DFT results

When triclinic Ag16Hg8CoSi7O32 (P1) is calculated with r2SCAN, the shear modulus is 16 GPa and the Young's modulus is 44 GPa.

When the rhombohedral TiVC2 (10-14) surface (R-3m) (sites: 1) is calculated with RPA, on RPBE's structures, the adsorption energy of H in the RPA is 0.00 eV, the adsorption energy of N in the RPA is 0.47 eV and the adsorption energy of H less that of N in the RPA is -0.47 eV.

We ran r2SCAN on cubic Mn2FeGe (F-43m) and found that its formation energy is -0.1 eV/atom.

We ran r2SCAN on tetragonal Ga3AlN4 (P-4m2) and found that its density is 5.45 g/cm³, its energy above competing phases is 13 meV/atom and its cohesive energy is 4.79 eV/atom.

We ran r2SCAN on cubic Y2RhGa (Fm-3m) and found that its volume is 21 Å³/atom.

We ran DD-r2SCANH with spin-orbit coupling on scheelite-type BaMoO4 and found that its excess of the least direct gap over the band gap by DD-r2SCANH is 0.00 eV.

We ran r2SCAN on the monoclinic Lu12Sb3AsO28 (100) surface (C2/m) and found that its surface energy is 1.3 J/m2.

When the (105) surface of BaAl2Ge2 (I4/mmm) is calculated with r2SCAN, the surface energy is 0.6 J/m2.

We ran r2SCAN+rVV10 on cubic PbSi7 (P-43m) and found that its magnetic moment is 0.0 μB/atom.

We ran r2SCANh on monoclinic La7Ti8RuSb8O48 (C2) and found that its largest atomic moment is 2.05 μB and its magnetisation is 0.04 T.

We ran PBEsol on the tetragonal Zr4TaAl3 (101) surface (I4/mcm) and found that its work function is 3.9 eV.

We ran r2SCAN on MgZn7O8 (Cm) and found that its volume is 12 Å³/atom.

When the point defect Co_i in akimotoite (MgSiO3) (R-3) is calculated with r2SCAN (remark: with the framework broken), the binding energy of one added Co atom is -6.67 eV.

When rhombohedral YCu3S3 (R-3) is calculated with an optimally tuned hybrid (PBE-based), the tuned share of exact exchange at short range is 24.0 % and the spread of the Wannier function that it's tuned on is 2.85 Å².

When Ca2Pd3Ga (R-3m) (slab: large) is calculated with RPBE, the adsorption energy of OH by RPBE is -1.35 eV.

We ran r2SCAN on the tetragonal UCo2Si2 (103) surface (I4/mmm) and found that its surface energy is 1.9 J/m2.

We ran r2SCAN+U on tetragonal Cs2MnF4 (I4/mmm) and found that its density is 4.76 g/cm³ and its energy above competing phases is -14 meV/atom.

We ran r2SCAN+rVV10 on CdInPSe (R3m) and found that its magnetic moment is 0.0 μB/atom.

We ran r2SCAN+rVV10 on Be2GeSiAs4 (I-4) and found that its bulk modulus is 82 GPa.

We ran r2SCAN+rVV10 on Mg2Al2O5 (Ima2) and found that its density is 3.51 g/cm³, its energy above competing phases is 143 meV/atom and its cohesive energy is 5.92 eV/atom.

When orthorhombic HfPdAu2 (Pmmn) is calculated with r2SCAN, the volume is 17 Å³/atom.

When monoclinic Cu2Ga2SeS3 (C2) is calculated with the study of doping limits (r2SCAN, against HSE06's band edges), the n-type doping limit below the conduction-band bottom is 0.65 eV and the p-type doping limit above the valence-band top is -0.26 eV.

When the (20-21) surface of Ca2PdGe3 (P6/mmm) is calculated with RPBE, the adsorption energy of H by RPBE is -0.24 eV, the adsorption energy of N by RPBE is 0.21 eV and the adsorption energy of H less that of N by RPBE is -0.453 eV.

We ran r2SCAN on cubic Ce3S4 (I-43d) and found that its computed band gap is 0.0 eV.